Calculations on ZrO₂:Y (Pca2₁, 12.5% cation-site substitution, 3.12% of O sites vacant for charge balance) ((001) layer strained biaxially by -2%, random alloy modelled by a single Zr₂₈Y₄O₆₂ SQS, no domain walls, long axis as 1 and polarization direction as 3, fluorite taken as the nonpolar reference) with r2SCAN+rVV10 (remark: not checked against measurements; a more distorted form of the stress-free polar phase is lower; linear only in small strains) yield a piezoelectric stress coefficient e31 of 3.86 C m⁻², a piezoelectric stress coefficient e32 of -2.40 C m⁻², a piezoelectric stress coefficient e15 of 0.30 C m⁻² and a piezoelectric stress coefficient e24 of 1.09 C m⁻².
With LDA, we obtain for polar Pca2₁ Hf₀.₅Zr₀.₅O₂ with cation-site fractions of 6.25% Al and 6.25% P (unstressed, one Hf₁₄Zr₁₄Al₂P₂O₆₄ special quasi-random structure, single-domain, long axis labelled 1, positive 3 along the polarization relative to the fluorite parent phase) (remark: not checked against measurements) a piezoelectric stress coefficient e31 of -0.81 C m⁻², a piezoelectric stress coefficient e32 of -1.03 C m⁻², a piezoelectric stress coefficient e15 of -0.04 C m⁻² and a piezoelectric stress coefficient e24 of 0.80 C m⁻².